DFT results

Crystal & Case & Functional & Remark & Result \\
\hline
adsorbate-free Ir (111) facet & C atom (bonded to H, N and C, and to Ir of the surface; one of 2 alike) of intact adsorbed pyridine, surface concentration Γ = 0.98 nm⁻² & RPBE ΔSCF on r2SCAN+rVV10 geometries & its lab check passed, but had no case like this & C 1s core-electron binding energy (CEBE) from EF on a scale anchored to one measured line 284.86 eV \\
a-SiO₂ functionalized with OH at 4.1 groups/nm² & C atom (in C7H9O2Si; bonded to H and 2 C; one of 5 alike) of the adsorbed product of the step O-SiPh(OMe)2* + H2O → O-SiPh(OH)(OMe)* + MeOH (earlier: SiPh(OMe)3 binds at O-H and loses OMe as MeOH), surface concentration Γ = 0.69 nm⁻² & HSE06 ΔSCF on r2SCAN+rVV10 geometries & its lab check passed, but had no case like this; one small patch, and a learned potential made the glass; the surface is metastable, as it has a lower form; the product may have lower forms & C 1s BE (vs. E_vac of the adsorbate-free surface, one-point calibration to experiment) 289.83 eV \\
a-HfO₂ functionalized with OH at 6.7 groups/nm² & C atom (in C3H7Cl2Si; bonded to 3 H and C) of reacted Si(nPr)Cl3 (split into C3H7Cl2Si (on O) and Cl (on Hf)), surface concentration Γ = 0.84 nm⁻² & PBEsol ΔSCF on r2SCAN+rVV10 geometries & its lab check passed, but had no case like this; one small patch, and a learned potential made the glass; other products may be lower & C 1s BE (vs. E_vac of the adsorbate-free surface, one-point calibration to experiment) 289.47 eV \\
clean TiC(100) surface & surface C atom (bonded to 5 Ti; level with the surface's top heavy atom; one of 13 alike) & RPBE ΔSCF on r2SCAN+rVV10 geometries & its lab check passed, but had no case like this & C 1s core-electron binding energy (CEBE) from EF on a scale anchored to one measured line 281.60 eV; EB(C 1s) − EB(substrate C 1s) -0.22 eV \\
H-terminated Si(100)-(2×1) (one H per dimer atom) & C atom (in C5H9O2; bonded to 2 C and O) of reacted acetylacetone (enol) (turned into C5H9O2 (with H from the slab, on Si)), surface concentration Γ = 0.85 nm⁻² & PBEsol ΔSCF on r2SCAN+rVV10 geometries & other products may be lower & C 1s BE (vs. E_vac of the adsorbate-free surface, one-point calibration to experiment) 290.65 eV \\
adsorbate-free Mo (110) facet & C atom (bonded to H, 2 C and Hf; C-C 1.41 to 1.42 Å, C-Hf 2.53 Å; one of 5 alike) of intact adsorbed HfCp2Me2, surface concentration Γ = 0.89 nm⁻² & r2SCAN ΔSCF on r2SCAN+rVV10 geometries & its lab check passed, but had no case like this; partly dissociated, with a bond stretched by over 18%; at best metastable, as a reacted form is lower & C 1s core-electron binding energy (CEBE) from EF on a scale anchored to one measured line 284.98 eV \\
bare (0001) surface of α-Al₂O₃ & C atom (in C5HF6O2; bonded to 3 F and C; one of 2 alike) of reacted hexafluoroacetylacetone (enol) (split into C5HF6O2 (on Al) and H (on O)), surface concentration Γ = 0.73 nm⁻² & r2SCAN ΔSCF on r2SCAN+rVV10 geometries & its lab check passed, but had no case like this; other products may be lower; less sure, as electrons probably drifted into a level that the hole pulls down & C 1s BE (vs. E_vac of the adsorbate-free surface, one-point calibration to experiment) 298.05 eV \\
clean AlN(101̄0) surface & C atom (in C3H9Si; bonded to 3 H and Si; one of 2 alike) of reacted SiMe4 (split into C3H9Si (on Al and N) and CH3 (on Al)), surface concentration Γ = 1.08 nm⁻² & HSE06 ΔSCF on r2SCAN+rVV10 geometries & its lab check passed, but had no case like this; other products may be lower & C 1s BE (vs. E_vac of the adsorbate-free surface, one-point calibration to experiment) 288.99 eV \\
gaseous bis(N,N'-diisopropylacetamidinato)magnesium (Mg(iPr-amd)2) & C atom (bonded to 2 N and C; one of 2 alike), free gas-phase molecule & r2SCAN ΔSCF on r2SCAN+rVV10 geometries & its lab check passed, but lacked some of these elements & C 1s binding energy (referenced to the vacuum level, calibrated to one measured line) 291.63 eV; shift in C 1s core ionisation energy relative to carbon attached to 4 H in CH₄ gas 0.79 eV; initial-state contribution to the C 1s core-level shift relative to C bonded to 4 H in gas-phase CH₄ 2.26 eV; final-state effect on the C 1s core-electron binding energy shift from C bonded to 4 H in gaseous CH₄ -1.47 eV \\
clean CoSi₂(111) surface with Si–Co–Si trilayer termination & C atom (bonded to 3 H and N; one of 2 alike) of intact adsorbed SiMe3(NMe2), surface concentration Γ = 0.91 nm⁻² & r2SCAN ΔSCF on r2SCAN+rVV10 geometries & its lab check passed, but had no case like this & C 1s core-electron binding energy (CEBE) from EF on a scale anchored to one measured line 285.59 eV \\
pristine (010) facet of Pnma NiSi (smallest lattice constant b) & C atom (bonded to H and 2 C, and to Ni of the surface) of intact adsorbed acetylacetone (enol), surface concentration Γ = 0.89 nm⁻² & r2SCAN ΔSCF on r2SCAN+rVV10 geometries & its lab check passed, but had no case like this; the thin slab distorts; the surface is metastable, as it has a lower form & C 1s core-electron binding energy (CEBE) from EF on a scale anchored to one measured line 284.70 eV \\
pristine am-InGaZnO₄ surface & C atom (in C5HF6O2; bonded to H and 2 C) of reacted hexafluoroacetylacetone (enol) (split into C5HF6O2 (on In and Zn) and H (on O)), surface concentration Γ = 0.86 nm⁻² & r2SCAN ΔSCF on r2SCAN+rVV10 geometries & its lab check passed, but had no case like this; one small patch, and a learned potential made the glass; other products may be lower & C 1s BE (vs. E_vac of the adsorbate-free surface, one-point calibration to experiment) 290.98 eV \\